Relaxed structures from a DFT study of Co at the coincidence interface of Mo(110) with N-terminated WC-type TaN(0001)

They can include metastable forms and reference structures, such as a clean host or a free molecule. Learned potentials proposed many of the starting structures, and made any amorphous part.

A periodic cell (CoMo88N56Ta42, net moment 2 μB), relaxed in r2SCAN with the first 43 atoms held:
187
Lattice="0 7.7175 0 -13.6428 0 0 0.6107 1.8029 22.695" pbc="T T T"
Ta -2.503 2.002 19.205
Ta -5.38 2.527 19.199
Ta -0.578 4.255 19.222
Ta -3.467 4.739 19.202
Ta -6.343 5.292 19.223
Ta -1.54 6.986 19.209
Ta -4.421 7.488 19.194
Ta -7.311 8.058 19.226
Ta 0.396 9.234 19.241
Ta -8.296 3.112 19.259
Ta -11.268 3.704 19.316
Ta -9.288 5.874 19.284
Ta -12.262 6.477 19.276
Ta -10.272 8.638 19.3
N -6.949 1.996 20.497
N -7.91 4.771 20.52
N -5.987 6.945 20.514
N -8.869 7.511 20.513
N -9.873 2.564 20.58
N -13.005 3.226 20.629
N -2.207 3.646 20.614
N -5.044 4.138 20.58
N -0.305 5.943 20.621
N -3.147 6.373 20.606
N -12.034 8.201 20.637
N -1.248 8.647 20.626
N -4.09 9.1 20.596
N -10.993 5.407 20.696
Mo -2.553 1.939 22.058
Mo -5.4 2.187 22.071
Mo -0.736 4.326 22.074
Mo -3.5 4.634 22.053
Mo -12.505 6.724 22.143
Mo -1.613 6.983 22.061
Mo -4.436 7.294 22.051
Mo 0.211 9.377 22.099
Mo -10.798 1.793 22.237
Mo -8.129 2.03 22.219
Mo -9.119 4.539 22.16
Mo -6.352 4.677 22.176
Mo -9.86 7.12 22.222
Mo -7.203 7.239 22.205
Mo -11.783 4.179 22.285
Mo -2.376 1.407 1.633
Mo -7.851 1.484 1.628
Mo -5.093 1.486 1.614
Mo -3.274 4.013 1.615
Mo -6.008 4.061 1.607
Mo -1.461 6.515 1.643
Mo -6.918 6.634 1.628
Mo -4.182 6.612 1.607
Mo -11.494 3.931 1.748
Mo -0.557 3.912 1.685
Mo -8.779 4.028 1.659
Mo -12.417 6.475 1.738
Mo -9.676 6.58 1.738
Mo -13.321 1.318 1.759
Mo -10.588 1.397 1.765
Mo -9.648 2.696 3.938
Mo -1.494 2.735 3.915
Mo -6.924 2.752 3.889
Mo -4.206 2.759 3.867
Mo -13.319 5.28 3.946
Mo -7.823 5.299 3.904
Mo -5.109 5.336 3.869
Mo -2.395 5.315 3.891
Mo -8.737 7.858 3.93
Mo -6.016 7.905 3.869
Mo -3.306 7.897 3.886
Mo -0.594 7.87 3.944
Mo -12.409 2.701 3.971
Mo -10.563 5.266 3.952
Mo -11.485 7.838 3.97
Mo -7.824 1.407 6.131
Mo -5.116 1.451 6.122
Mo -2.417 1.496 6.146
Mo -8.735 3.974 6.144
Mo -5.997 3.987 6.106
Mo -3.292 4.052 6.096
Mo -9.658 6.549 6.142
Mo -6.922 6.561 6.099
Mo -4.205 6.604 6.106
Mo -1.493 6.62 6.146
Mo -13.317 1.448 6.17
Mo -10.574 1.409 6.156
Mo -11.492 3.993 6.163
Mo -0.588 4.038 6.164
Mo -12.407 6.577 6.169
Mo -9.666 2.614 8.345
Co -4.15 2.821 8.281
Mo -7.85 5.185 8.327
Mo -5.118 5.279 8.302
Mo -8.751 7.762 8.333
Mo -6.027 7.805 8.344
Mo -3.31 8.003 8.35
Mo -6.894 2.644 8.404
Mo -12.369 2.692 8.408
Mo -1.485 2.823 8.394
Mo -10.549 5.198 8.374
Mo -13.284 5.313 8.417
Mo -2.405 5.402 8.378
Mo -11.456 7.797 8.396
Mo -0.571 7.931 8.409
Mo -10.268 1.031 10.636
Mo -13.173 1.422 10.628
Mo -2.457 1.786 10.587
Mo -5.336 2.539 10.586
Mo -8.339 3.234 10.632
Mo -11.247 3.749 10.637
Mo -0.494 4.11 10.614
Mo -3.421 4.562 10.613
Mo -6.36 5.373 10.633
Mo -9.308 6.013 10.638
Mo -12.206 6.451 10.636
Mo -1.452 6.792 10.606
Mo -4.382 7.366 10.634
Mo -7.349 8.166 10.649
N -4.115 1.382 12.01
N -7.047 2.069 12.045
N -2.135 3.585 12.029
N -5.11 4.194 12.02
N -3.115 6.324 12.012
N -6.092 6.993 12.05
N -1.166 8.563 12.033
N -9.956 2.634 12.064
N -12.857 3.106 12.06
N -8.035 4.837 12.058
N -10.918 5.377 12.064
N -0.183 5.831 12.055
N -8.993 7.605 12.065
N -11.886 8.103 12.062
Ta -2.485 1.964 13.434
Ta -5.412 2.548 13.435
Ta -3.462 4.72 13.437
Ta -1.506 6.933 13.444
Ta -4.438 7.49 13.441
Ta -13.201 1.452 13.463
Ta -8.337 3.147 13.467
Ta -11.254 3.689 13.478
Ta -0.531 4.191 13.454
Ta -6.395 5.325 13.453
Ta -9.311 5.908 13.477
Ta -12.227 6.432 13.473
Ta -7.366 8.1 13.464
Ta -10.284 8.662 13.479
N -4.109 1.439 14.875
N -7.035 2.02 14.903
N -9.96 2.585 14.931
N -12.873 3.116 14.916
N -2.156 3.642 14.882
N -5.086 4.201 14.883
N -8.013 4.783 14.916
N -10.931 5.336 14.931
N -0.205 5.862 14.903
N -3.131 6.395 14.877
N -6.061 6.969 14.895
N -8.988 7.545 14.926
N -11.902 8.086 14.924
N -1.181 8.61 14.889
Ta -2.484 1.997 16.32
Ta -5.408 2.549 16.322
Ta -0.535 4.216 16.342
Ta -3.459 4.749 16.318
Ta -6.384 5.31 16.337
Ta -1.51 6.965 16.329
Ta -4.432 7.505 16.318
Ta -7.36 8.074 16.348
Ta 0.439 1.468 16.356
Ta -8.335 3.119 16.364
Ta -11.257 3.679 16.388
Ta -9.311 5.88 16.378
Ta -12.231 6.433 16.373
Ta -10.285 8.64 16.383
N -4.1 1.438 17.746
N -3.132 6.402 17.749
N -7.023 2.004 17.765
N -9.96 2.574 17.825
N -12.886 3.142 17.805
N -2.164 3.657 17.759
N -5.074 4.195 17.753
N -8.003 4.767 17.787
N -10.941 5.336 17.837
N -0.218 5.889 17.785
N -6.045 6.954 17.755
N -8.984 7.526 17.802
N -11.914 8.101 17.817
N -1.191 8.632 17.77

A periodic cell (CoMo88N56Ta42, net moment 2.1 μB), relaxed in r2SCAN with the first 43 atoms held:
187
Lattice="0 7.7175 0 -13.6428 0 0 0.6107 1.8029 22.695" pbc="T T T"
Ta -2.503 2.002 19.205
Ta -5.38 2.527 19.199
Ta -0.578 4.255 19.222
Ta -3.467 4.739 19.202
Ta -6.343 5.292 19.223
Ta -1.54 6.986 19.209
Ta -4.421 7.488 19.194
Ta -7.311 8.058 19.226
Ta 0.396 9.234 19.241
Ta -8.296 3.112 19.259
Ta -11.268 3.704 19.316
Ta -9.288 5.874 19.284
Ta -12.262 6.477 19.276
Ta -10.272 8.638 19.3
N -6.949 1.996 20.497
N -7.91 4.771 20.52
N -5.987 6.945 20.514
N -8.869 7.511 20.513
N -9.873 2.564 20.58
N -13.005 3.226 20.629
N -2.207 3.646 20.614
N -5.044 4.138 20.58
N -0.305 5.943 20.621
N -3.147 6.373 20.606
N -12.034 8.201 20.637
N -1.248 8.647 20.626
N -4.09 9.1 20.596
N -10.993 5.407 20.696
Mo -2.553 1.939 22.058
Mo -5.4 2.187 22.071
Mo -0.736 4.326 22.074
Mo -3.5 4.634 22.053
Mo -12.505 6.724 22.143
Mo -1.613 6.983 22.061
Mo -4.436 7.294 22.051
Mo 0.211 9.377 22.099
Mo -10.798 1.793 22.237
Mo -8.129 2.03 22.219
Mo -9.119 4.539 22.16
Mo -6.352 4.677 22.176
Mo -9.86 7.12 22.222
Mo -7.203 7.239 22.205
Mo -11.783 4.179 22.285
Mo -2.37 1.392 1.633
Mo -7.848 1.474 1.627
Mo -5.088 1.473 1.613
Mo -6.004 4.049 1.61
Mo -3.267 3.999 1.613
Mo -1.454 6.497 1.642
Mo -6.911 6.622 1.631
Mo -4.181 6.6 1.606
Mo -11.491 3.92 1.748
Mo -0.554 3.9 1.682
Mo -8.776 4.018 1.658
Mo -12.41 6.459 1.735
Mo -9.673 6.57 1.74
Mo -13.316 1.304 1.761
Mo -10.584 1.383 1.764
Mo -9.643 2.67 3.942
Mo -6.915 2.719 3.89
Mo -4.199 2.728 3.864
Mo -1.486 2.712 3.91
Mo -7.822 5.273 3.901
Mo -5.101 5.3 3.87
Mo -2.396 5.289 3.894
Mo -8.73 7.827 3.931
Mo -0.575 7.836 3.929
Mo -6.011 7.879 3.877
Mo -3.291 7.862 3.877
Mo -12.402 2.677 3.97
Mo -10.559 5.242 3.953
Mo -13.317 5.259 3.951
Mo -11.479 7.814 3.973
Mo -7.813 1.365 6.137
Mo -5.081 1.379 6.103
Mo -2.376 1.434 6.099
Mo -8.736 3.94 6.138
Mo -6.011 3.953 6.081
Mo -3.287 3.992 6.116
Mo -9.649 6.513 6.146
Mo -6.907 6.516 6.118
Mo -4.2 6.557 6.125
Mo -13.31 1.416 6.172
Mo -10.568 1.377 6.159
Mo -11.484 3.961 6.166
Mo -0.577 4.003 6.16
Mo -12.396 6.545 6.17
Mo -1.498 6.594 6.158
Mo -6.925 2.568 8.339
Mo -4.189 2.673 8.284
Mo -7.838 5.142 8.328
Mo -5.102 5.198 8.327
Mo -8.753 7.71 8.335
Co -3.222 7.923 8.297
Mo -9.636 2.569 8.356
Mo -12.357 2.663 8.415
Mo -1.481 2.763 8.391
Mo -10.541 5.161 8.383
Mo -13.286 5.28 8.414
Mo -2.389 5.373 8.369
Mo -5.972 7.739 8.408
Mo -11.447 7.764 8.398
Mo -0.559 7.895 8.405
Mo -10.287 1.038 10.637
Mo -13.177 1.418 10.621
Mo -2.465 1.824 10.609
Mo -5.387 2.62 10.631
Mo -8.348 3.274 10.64
Mo -11.248 3.747 10.638
Mo -0.497 4.093 10.612
Mo -3.428 4.611 10.63
Mo -6.382 5.413 10.645
Mo -9.313 6.025 10.637
Mo -12.217 6.443 10.634
Mo -1.49 6.802 10.592
Mo -4.365 7.498 10.584
Mo -7.373 8.205 10.633
N -4.139 1.444 12.013
N -2.148 3.595 12.019
N -5.123 4.244 12.043
N -0.203 5.842 12.041
N -3.145 6.359 12.008
N -6.083 7.036 12.038
N -1.171 8.578 12.035
N -7.075 2.093 12.054
N -9.961 2.65 12.064
N -12.865 3.112 12.059
N -8.037 4.867 12.063
N -10.927 5.382 12.064
N -9 7.619 12.064
N -11.895 8.106 12.062
Ta -2.494 1.983 13.438
Ta -5.428 2.579 13.448
Ta -3.47 4.747 13.44
Ta -1.517 6.949 13.44
Ta -4.445 7.519 13.431
Ta -13.209 1.462 13.461
Ta -8.348 3.167 13.473
Ta -11.263 3.7 13.479
Ta -0.54 4.203 13.452
Ta -6.401 5.354 13.458
Ta -9.321 5.924 13.478
Ta -12.236 6.44 13.47
Ta -7.372 8.12 13.46
Ta -10.292 8.672 13.478
N -4.116 1.456 14.878
N -7.044 2.036 14.906
N -9.967 2.595 14.932
N -12.88 3.125 14.914
N -2.163 3.656 14.882
N -5.092 4.222 14.889
N -8.02 4.799 14.919
N -10.939 5.345 14.931
N -0.213 5.873 14.9
N -3.139 6.413 14.875
N -6.066 6.989 14.895
N -8.994 7.558 14.925
N -11.909 8.094 14.923
N -1.188 8.621 14.888
Ta -2.488 2.007 16.321
Ta -5.413 2.56 16.325
Ta -0.54 4.224 16.341
Ta -3.463 4.76 16.32
Ta -6.389 5.322 16.339
Ta -1.514 6.974 16.328
Ta -4.436 7.517 16.316
Ta -7.364 8.084 16.348
Ta 0.434 1.475 16.355
Ta -8.341 3.129 16.366
Ta -11.262 3.687 16.388
Ta -9.316 5.889 16.378
Ta -12.236 6.44 16.372
Ta -10.29 8.648 16.383
N -4.103 1.443 17.746
N -3.134 6.408 17.749
N -7.026 2.009 17.766
N -9.963 2.578 17.826
N -12.888 3.146 17.805
N -2.166 3.662 17.759
N -5.075 4.201 17.754
N -8.006 4.773 17.788
N -10.944 5.34 17.837
N -0.22 5.893 17.785
N -6.046 6.96 17.755
N -8.986 7.531 17.802
N -11.917 8.105 17.816
N -1.193 8.636 17.769

A periodic cell (CoMo88N56Ta42, net moment 2.1 μB), relaxed in r2SCAN with the first 43 atoms held:
187
Lattice="0 7.7175 0 -13.6428 0 0 0.6107 1.8029 22.695" pbc="T T T"
Ta -2.503 2.002 19.205
Ta -5.38 2.527 19.199
Ta -0.578 4.255 19.222
Ta -3.467 4.739 19.202
Ta -6.343 5.292 19.223
Ta -1.54 6.986 19.209
Ta -4.421 7.488 19.194
Ta -7.311 8.058 19.226
Ta 0.396 9.234 19.241
Ta -8.296 3.112 19.259
Ta -11.268 3.704 19.316
Ta -9.288 5.874 19.284
Ta -12.262 6.477 19.276
Ta -10.272 8.638 19.3
N -6.949 1.996 20.497
N -7.91 4.771 20.52
N -5.987 6.945 20.514
N -8.869 7.511 20.513
N -9.873 2.564 20.58
N -13.005 3.226 20.629
N -2.207 3.646 20.614
N -5.044 4.138 20.58
N -0.305 5.943 20.621
N -3.147 6.373 20.606
N -12.034 8.201 20.637
N -1.248 8.647 20.626
N -4.09 9.1 20.596
N -10.993 5.407 20.696
Mo -2.553 1.939 22.058
Mo -5.4 2.187 22.071
Mo -0.736 4.326 22.074
Mo -3.5 4.634 22.053
Mo -12.505 6.724 22.143
Mo -1.613 6.983 22.061
Mo -4.436 7.294 22.051
Mo 0.211 9.377 22.099
Mo -10.798 1.793 22.237
Mo -8.129 2.03 22.219
Mo -9.119 4.539 22.16
Mo -6.352 4.677 22.176
Mo -9.86 7.12 22.222
Mo -7.203 7.239 22.205
Mo -11.783 4.179 22.285
Mo -2.383 1.424 1.635
Mo -7.858 1.496 1.625
Mo -5.093 1.498 1.615
Mo -3.278 4.029 1.613
Mo -6.011 4.073 1.608
Mo -1.464 6.526 1.646
Mo -6.92 6.646 1.626
Mo -4.189 6.626 1.608
Mo -0.562 3.925 1.682
Mo -8.783 4.039 1.659
Mo -12.42 6.485 1.739
Mo -9.68 6.591 1.738
Mo -13.327 1.333 1.761
Mo -10.592 1.408 1.764
Mo -11.499 3.943 1.75
Mo -9.655 2.726 3.938
Mo -6.931 2.779 3.878
Mo -4.22 2.793 3.873
Mo -1.511 2.767 3.927
Mo -13.325 5.304 3.948
Mo -7.831 5.331 3.902
Mo -2.404 5.339 3.896
Mo -5.117 5.365 3.871
Mo -8.738 7.883 3.933
Mo -6.025 7.94 3.869
Mo -3.306 7.923 3.881
Mo -0.595 7.889 3.939
Mo -12.415 2.724 3.97
Mo -10.569 5.29 3.95
Mo -11.488 7.862 3.97
Mo -7.837 1.452 6.113
Mo -5.121 1.497 6.098
Mo -2.411 1.518 6.131
Mo -8.744 4.015 6.141
Mo -6.031 4.058 6.119
Mo -3.33 4.109 6.136
Mo -9.657 6.584 6.147
Mo -6.909 6.595 6.121
Mo -4.211 6.663 6.091
Mo -1.504 6.654 6.149
Mo -10.584 1.444 6.152
Mo -13.327 1.48 6.17
Mo -11.498 4.023 6.161
Mo -0.595 4.067 6.164
Mo -12.417 6.608 6.168
Mo -9.662 2.664 8.343
Mo -4.23 2.904 8.328
Co -5.084 5.436 8.273
Mo -8.768 7.806 8.328
Mo -6.049 7.889 8.325
Mo -12.378 2.722 8.408
Mo -6.942 2.704 8.357
Mo -1.496 2.862 8.401
Mo -10.576 5.239 8.36
Mo -13.295 5.341 8.411
Mo -7.823 5.262 8.381
Mo -2.414 5.463 8.38
Mo -11.463 7.831 8.388
Mo -3.325 8.036 8.357
Mo -0.569 7.962 8.415
Mo -10.263 1.023 10.637
Mo -13.161 1.432 10.63
Mo -2.413 1.775 10.602
Mo -5.337 2.422 10.64
Mo -11.227 3.747 10.635
Mo -0.489 4.115 10.621
Mo -3.425 4.495 10.587
Mo -6.316 5.297 10.593
Mo -9.298 5.98 10.632
Mo -12.207 6.455 10.635
Mo -1.457 6.802 10.606
Mo -4.378 7.312 10.616
Mo -7.333 8.126 10.641
Mo -8.316 3.202 10.65
N -4.087 1.341 12.007
N -2.131 3.569 12.026
N -5.088 4.132 12.02
N -3.103 6.311 12.022
N -6.082 6.946 12.028
N -1.146 8.551 12.049
N -7.06 2.026 12.057
N -9.95 2.622 12.067
N -12.847 3.104 12.06
N -8.01 4.818 12.051
N -10.913 5.364 12.062
N -0.178 5.823 12.055
N -8.993 7.579 12.062
N -11.877 8.1 12.062
Ta -2.475 1.948 13.438
Ta -5.408 2.518 13.446
Ta -3.453 4.7 13.432
Ta -6.381 5.296 13.443
Ta -1.498 6.921 13.446
Ta -4.43 7.46 13.437
Ta -13.192 1.445 13.466
Ta -8.331 3.129 13.472
Ta -11.247 3.68 13.479
Ta -0.524 4.181 13.455
Ta -9.302 5.89 13.472
Ta -12.218 6.422 13.472
Ta -7.361 8.073 13.461
Ta -10.275 8.647 13.479
N -4.101 1.42 14.877
N -7.032 2.001 14.904
N -9.955 2.573 14.932
N -12.867 3.108 14.917
N -2.151 3.63 14.882
N -5.08 4.185 14.881
N -8.005 4.769 14.914
N -10.925 5.326 14.931
N -0.198 5.853 14.905
N -3.125 6.38 14.877
N -6.056 6.948 14.889
N -8.982 7.53 14.924
N -11.896 8.077 14.925
N -1.174 8.599 14.893
Ta -2.48 1.988 16.322
Ta -5.404 2.537 16.324
Ta -0.531 4.21 16.343
Ta -3.455 4.739 16.317
Ta -6.38 5.299 16.335
Ta -1.506 6.957 16.33
Ta -4.429 7.494 16.317
Ta -7.356 8.062 16.347
Ta -13.2 1.461 16.357
Ta -8.331 3.109 16.364
Ta -11.253 3.672 16.388
Ta -9.306 5.87 16.376
Ta -12.226 6.426 16.373
Ta -10.28 8.632 16.383
N -4.099 1.432 17.746
N -3.13 6.397 17.748
N -7.021 1.997 17.765
N -9.958 2.569 17.825
N -12.883 3.139 17.805
N -2.162 3.652 17.759
N -5.071 4.189 17.753
N -8 4.762 17.786
N -10.938 5.332 17.836
N -0.215 5.885 17.786
N -6.043 6.948 17.754
N -8.981 7.52 17.801
N -11.912 8.097 17.817
N -1.189 8.628 17.77

A periodic cell (CoMo88N56Ta42, net moment 1.8 μB), relaxed in r2SCAN with the first 43 atoms held:
187
Lattice="0 7.7175 0 -13.6428 0 0 0.6107 1.8029 22.695" pbc="T T T"
Ta -2.503 2.002 19.205
Ta -5.38 2.527 19.199
Ta -0.578 4.255 19.222
Ta -3.467 4.739 19.202
Ta -6.343 5.292 19.223
Ta -1.54 6.986 19.209
Ta -4.421 7.488 19.194
Ta -7.311 8.058 19.226
Ta 0.396 9.234 19.241
Ta -8.296 3.112 19.259
Ta -11.268 3.704 19.316
Ta -9.288 5.874 19.284
Ta -12.262 6.477 19.276
Ta -10.272 8.638 19.3
N -6.949 1.996 20.497
N -7.91 4.771 20.52
N -5.987 6.945 20.514
N -8.869 7.511 20.513
N -9.873 2.564 20.58
N -13.005 3.226 20.629
N -2.207 3.646 20.614
N -5.044 4.138 20.58
N -0.305 5.943 20.621
N -3.147 6.373 20.606
N -12.034 8.201 20.637
N -1.248 8.647 20.626
N -4.09 9.1 20.596
N -10.993 5.407 20.696
Mo -2.553 1.939 22.058
Mo -5.4 2.187 22.071
Mo -0.736 4.326 22.074
Mo -3.5 4.634 22.053
Mo -12.505 6.724 22.143
Mo -1.613 6.983 22.061
Mo -4.436 7.294 22.051
Mo 0.211 9.377 22.099
Mo -10.798 1.793 22.237
Mo -8.129 2.03 22.219
Mo -9.119 4.539 22.16
Mo -6.352 4.677 22.176
Mo -9.86 7.12 22.222
Mo -7.203 7.239 22.205
Mo -11.783 4.179 22.285
Mo -2.376 1.4 1.633
Mo -7.856 1.482 1.627
Mo -5.096 1.482 1.613
Mo -3.277 4.01 1.612
Mo -6.012 4.058 1.609
Mo -1.459 6.504 1.643
Mo -6.921 6.632 1.628
Mo -4.191 6.61 1.604
Mo -11.494 3.924 1.749
Mo -0.557 3.905 1.682
Mo -8.783 4.027 1.662
Mo -12.415 6.466 1.738
Mo -9.679 6.578 1.741
Mo -13.32 1.313 1.758
Mo -10.589 1.391 1.766
Mo -9.65 2.688 3.948
Mo -6.936 2.743 3.878
Mo -4.214 2.747 3.864
Mo -1.495 2.725 3.912
Mo -13.313 5.268 3.946
Mo -7.838 5.293 3.902
Mo -5.127 5.327 3.878
Mo -2.402 5.304 3.888
Mo -8.744 7.846 3.935
Mo -6.032 7.898 3.875
Mo -3.304 7.881 3.874
Mo -0.584 7.852 3.931
Mo -12.4 2.688 3.977
Mo -10.567 5.257 3.954
Mo -11.485 7.83 3.974
Mo -5.129 1.422 6.075
Mo -2.392 1.451 6.107
Mo -8.745 3.959 6.148
Mo -6.039 3.982 6.082
Mo -3.3 4.022 6.1
Mo -6.962 6.56 6.141
Mo -4.22 6.582 6.099
Mo -1.489 6.598 6.133
Mo -13.316 1.437 6.17
Mo -10.558 1.381 6.181
Mo -7.844 1.385 6.161
Mo -11.486 3.98 6.173
Mo -0.587 4.024 6.155
Mo -9.667 6.534 6.16
Mo -12.406 6.567 6.17
Mo -4.206 2.758 8.273
Mo -7.865 5.171 8.344
Mo -5.135 5.26 8.308
Mo -3.293 7.967 8.316
Mo -9.654 2.581 8.373
Mo -6.961 2.576 8.36
Mo -12.36 2.698 8.409
Mo -1.474 2.824 8.393
Mo -10.528 5.221 8.378
Mo -13.277 5.316 8.413
Mo -2.397 5.405 8.371
Co -8.776 7.71 8.39
Mo -11.445 7.804 8.399
Mo -6.055 7.761 8.375
Mo -0.561 7.927 8.41
Mo -10.261 1.014 10.625
Mo -13.168 1.431 10.626
Mo -2.433 1.801 10.603
Mo -5.347 2.563 10.623
Mo -8.335 3.236 10.64
Mo -11.24 3.762 10.631
Mo -0.484 4.111 10.616
Mo -3.412 4.57 10.625
Mo -6.359 5.39 10.64
Mo -9.296 6.019 10.632
Mo -12.199 6.45 10.632
Mo -1.454 6.804 10.607
Mo -4.371 7.398 10.622
Mo -7.371 8.167 10.618
N -4.112 1.403 12.003
N -7.063 2.061 12.046
N -2.131 3.589 12.028
N -5.109 4.211 12.032
N -3.118 6.341 12.013
N -6.098 7.012 12.038
N -1.155 8.567 12.039
N -9.954 2.636 12.054
N -12.853 3.113 12.058
N -8.032 4.846 12.064
N -10.914 5.38 12.058
N -0.181 5.836 12.055
N -9.002 7.606 12.079
N -11.884 8.109 12.06
Ta -2.484 1.971 13.437
Ta -5.417 2.557 13.442
Ta -3.461 4.73 13.44
Ta -1.504 6.939 13.445
Ta -4.437 7.5 13.437
Ta -13.197 1.458 13.463
Ta -8.34 3.151 13.47
Ta -11.252 3.693 13.475
Ta -0.528 4.197 13.455
Ta -6.396 5.335 13.456
Ta -9.311 5.912 13.477
Ta -12.224 6.436 13.472
Ta -7.37 8.106 13.457
Ta -10.284 8.664 13.477
N -4.109 1.444 14.876
N -7.038 2.024 14.903
N -9.961 2.588 14.93
N -12.872 3.119 14.915
N -2.155 3.647 14.883
N -5.086 4.208 14.885
N -8.014 4.788 14.917
N -10.931 5.338 14.93
N -0.203 5.866 14.903
N -3.132 6.402 14.878
N -6.062 6.976 14.893
N -8.988 7.548 14.926
N -11.901 8.089 14.924
N -1.18 8.614 14.89
Ta -2.484 2.001 16.322
Ta -5.409 2.552 16.323
Ta -0.534 4.22 16.343
Ta -3.458 4.753 16.32
Ta -6.384 5.314 16.338
Ta -1.509 6.968 16.33
Ta -4.433 7.509 16.317
Ta -7.36 8.077 16.347
Ta 0.439 1.47 16.356
Ta -8.336 3.122 16.364
Ta -11.257 3.682 16.387
Ta -9.311 5.882 16.378
Ta -12.23 6.436 16.373
Ta -10.284 8.642 16.383
N -4.101 1.439 17.746
N -3.132 6.404 17.749
N -7.024 2.005 17.766
N -9.961 2.575 17.826
N -12.885 3.144 17.805
N -2.164 3.659 17.759
N -5.074 4.197 17.753
N -8.003 4.769 17.787
N -10.941 5.337 17.837
N -0.217 5.89 17.786
N -6.045 6.956 17.755
N -8.984 7.528 17.802
N -11.914 8.102 17.817
N -1.191 8.633 17.77
